DFT results

Crystal; Symmetry; System; Theory; Remark; Result; measured
Cs2Ru4As3P; Amm2; -; GGA-PBEsol; -; volume 23.2 Å^3/atom; -
cubic Pt₃Al; -; -; EAM (force field); -; "polycrystalline longitudinal elastic wave velocity vl 4.390 km/s; speed of sound (shear waves, polycrystal) 1.895 km/s; elastic-constant Debye temperature TD 258.4 K"; -
InSiTe3; P-31m; Bi substituting for Si, 8.33% Bi; r2SCAN+D3(BJ); -; "a-axis length 7.125 Å; cell parameter along the c axis 7.216 Å; mean distance between the dopant and its 4 nearest neighbours 2.852 Å; ΔV/V (per-atom volumes) 1.463 %"; -
tetragonal MgScCo₄B₄; P4/mmm, no. 123; neutral B-on-Co antisite (B_Co), 40-atom host supercell, chemical potentials taken from the elemental phases; rVV10; doubtful: it includes the strain energy of another functional's geometry; E_form 1.52 eV; -
tetragonal ordered Si₀.₂₅Ge₀.₇₅O₂; P4̄, no. 81; -; RS-DDH; -; "photon energy at which the absorption coefficient reaches 10 μm⁻¹ 9.033 eV; reflectance (589 nm) 3.753 %; optical constant n at 589 nm 1.481; imaginary part of the refractive index at 589 nm 0.000; optical constant n at 193 nm 1.575; imaginary part of the refractive index at 193 nm 0.000"; -
NiSeS; R-3m; -; HSE06+D3(BJ); -; calculated energy gap 0.00 eV; -
Ca2AgGaN; P21/m; (001) surface, 7.4 Å film; HSE; -; calculated energy gap 0.00 eV; -
alpha-Cs₂CdI₄; -; -; r2SCAN+D3(BJ)-ATM; -; "calculated maximum gap around the Fermi energy 3.342 eV; calculated energy gap between occupied and unoccupied states 3.342 eV"; -
Zr3N4; R-3m; -; HSE; -; "a-axis length 3.419 Å; cell parameter along the c axis 25.24 Å; calculated density 6.428 g/cm^3; mean NN distance 2.141 Å; separation of the closest pair of atoms 2.041 Å"; Zr3N4 (phase not stated): density = 5.9 g/cm³
LaPdGa2Si; C2; In substituting for Si, 1 in 5; MS-B86bl; -; electronic DOS in a window of about ±0.4 eV centered on the Fermi energy 0.309 states/eV per atom; -
tetragonal InSn₃Se₄(110) surface; P4/mmm, no. 123; 8.9 Å thin film; r²SCAN; -; surface energy σ 0.26 J m-2; -
InSn3; I4/mmm; Cd substituting for In, 1 in 9; GGA-PBEsol; -; ΔE_sub 0.18 eV; -
orthorhombic CdHg₃ZnSe₅; Imm2, no. 44; Bi substituting for Se (Bi_Se) (site 4 of 5), 1-in-15 replacement; GGA-PBEsol; -; ΔE_sub 1.96 eV; -
quartz (SiO₂); P3₂21, no. 154; Pb substituting for Si (Pb_Si), 1-in-9 replacement; HSE; -; "cell parameter along the c axis 5.542 Å; mean distance between the dopant and its 4 nearest neighbours 2.008 Å; ΔV/V (per-atom volumes) 5.011 %"; -
orthorhombic AlSiP₃(001) surface; Pnma, no. 62; 12.1 Å thin film; DFT-LDA; doubtful: it includes the strain energy of another functional's geometry; surface energy σ 0.89 J m-2; -
rhombohedral Sr₂RhZn(112̄0) surface; R3m, no. 160; 8.6 Å thin film; GGA-PBEsol; -; workfunction 2.81 eV; -
ZrReS₄; -; 2D slab; r2SCAN+SOC; -; workfunction 5.80 eV; -
Mg5Zr4; I4/mmm; -; AM05; doubtful: it includes the strain energy of another functional's geometry; formation energy 0.02 eV/atom; -
monoclinic AgCrP₂S₆; P2/c, no. 13; 2D slab, 1-layer; HSE03; not the ground state; electron affinity χ 4.53 eV; -
tetragonal BaSe₂S(100) surface; P4̄2₁m, no. 113; 7.1 Å thin film; mTASK; -; E_vac − E_VBM 5.36 eV; -
Au; -; -; HSE; -; electronic DOS in a window of about ±0.4 eV centered on the Fermi energy 0.234 states/eV per atom; -
tetragonal CdSn₄Te₅(110) surface; I4, no. 79; 20.9 Å thin film; r²SCAN; -; E_vac − E_VBM 4.38 eV; -
cubic ScPdAuZn; F4̄3m, no. 216; -; PET-OMAD-S (machine-learned potential); -; volume 16.1 Å^3/atom; -
Ca2MnBr6; -; neutral Mn-on-Ca antisite in a sheet, 27-atom cell; GGA-PBEsol; -; "calculated maximum gap around the Fermi energy 1.859 eV; calculated energy gap between occupied and unoccupied states 1.859 eV"; -